Computed values

We ran r2SCAN on CuKPuS₃ (#63) and found that its Bader volume averaged over K sites is 21.3 Å³, its Bader volume averaged over Cu sites is 13.3 Å³, its Bader volume averaged over Pu sites is 18.6 Å³ and its Bader volume averaged over S sites is 29.8 Å³.
We ran r²SCAN+rVV10 on CeCsKS₃ (#15) and found that its Bader volume averaged over Cs sites is 41.6 Å³, its Bader volume averaged over K sites is 22.3 Å³, its Bader volume averaged over Ce sites is 20.9 Å³ and its Bader volume averaged over S sites is 39.5 Å³.
When AgCl₈Rb₄Tl₃ (#166) is calculated with r²SCAN+rVV10, the Bader volume averaged over Rb sites is 28.2 Å³, the Bader volume averaged over Tl sites is 32.1 Å³, the Bader volume averaged over Ag sites is 22.7 Å³ and the Bader volume averaged over Cl sites is 34.4 Å³.
When MgY₂Zn₂ (#65) is calculated with r2SCAN, the Bader volume averaged over Y sites is 19.4 Å³, the Bader volume averaged over Mg sites is 22.7 Å³ and the Bader volume averaged over Zn sites is 27.3 Å³.
When C₁₄H₈CuN₄S₂ (#15) is calculated with r²SCAN+rVV10, the Bader volume averaged over Cu sites is 10.2 Å³, the Bader volume averaged over C sites is 10.4 Å³, the Bader volume averaged over N sites is 15.4 Å³, the Bader volume averaged over H sites is 6.5 Å³ and the Bader volume averaged over S sites is 28.6 Å³.
We ran r2SCAN on K₄Na₂O₆Te (#14) and found that its Bader volume averaged over K sites is 18.4 Å³, its Bader volume averaged over Na sites is 8.5 Å³, its Bader volume averaged over Te sites is 9.0 Å³ and its Bader volume averaged over O sites is 16.7 Å³.
We ran r2SCAN on AgTeO3 (P21/c) and found that its Bader volume averaged over Ag sites is 20.9 Å³, its Bader volume averaged over Te sites is 13.5 Å³ and its Bader volume averaged over O sites is 13.7 Å³.
We ran r2SCAN on Eu₂O₇Ta₂ (#63) and found that its Bader volume averaged over Eu sites is 17.9 Å³, its Bader volume averaged over Ta sites is 9.2 Å³ and its Bader volume averaged over O sites is 14.0 Å³.
We ran r2SCAN on Al₂LaPd (#63) and found that its Bader volume averaged over La sites is 23.5 Å³, its Bader volume averaged over Pd sites is 31.2 Å³ and its Bader volume averaged over Al sites is 16.5 Å³.
We ran r²SCAN+rVV10 on BrHTeZr (#160) and found that its Bader volume averaged over Zr sites is 13.1 Å³, its Bader volume averaged over H sites is 6.2 Å³, its Bader volume averaged over Te sites is 35.1 Å³ and its Bader volume averaged over Br sites is 30.4 Å³.
When LaCo3Ni2 (P6/mmm) is calculated with r2SCAN, the Bader volume averaged over La sites is 19.1 Å³, the Bader volume averaged over Co sites is 13.6 Å³ and the Bader volume averaged over Ni sites is 12.9 Å³.
When Au₄Ga₄Sn₃ (#71) is calculated with r2SCAN, the Bader volume averaged over Au sites is 24.0 Å³, the Bader volume averaged over Ga sites is 15.4 Å³ and the Bader volume averaged over Sn sites is 21.8 Å³.
When N₄Nb₃Ti (#221) is calculated with r2SCAN, the Bader volume averaged over Ti sites is 8.3 Å³, the Bader volume averaged over Nb sites is 10.8 Å³ and the Bader volume averaged over N sites is 10.8 Å³.
When tetragonal OPd (#131) is calculated with r2SCAN, the Bader volume averaged over Pd sites is 15.3 Å³ and the Bader volume averaged over O sites is 9.7 Å³.
We ran r2SCAN on SrAlF5 (P212121) and found that its Bader volume averaged over Sr sites is 16.4 Å³, its Bader volume averaged over Al sites is 3.0 Å³ and its Bader volume averaged over F sites is 13.3 Å³.
We ran r2SCAN on ScZr2NiAg2Al3 (Amm2) and found that its Bader volume averaged over Sc sites is 11.5 Å³, its Bader volume averaged over Zr sites is 15.7 Å³, its Bader volume averaged over Ni sites is 25.0 Å³, its Bader volume averaged over Ag sites is 27.4 Å³ and its Bader volume averaged over Al sites is 12.4 Å³.